With r2SCAN, we obtain for ErHg2 (space group P6/mmm) a L* of 78, a CIELAB a* (+ red, − green) of 2, a b* coordinate in CIELAB colour space of 7 and a CIE 1976 a,b chroma of 7.

With r2SCAN, we obtain for Ni1 Pb2 Zr6 (space group P-62m, hexagonal) a L* of 75, a CIELAB a* (+ red, − green) of 1, a b* coordinate in CIELAB colour space of 5 and a CIE 1976 a,b chroma of 5.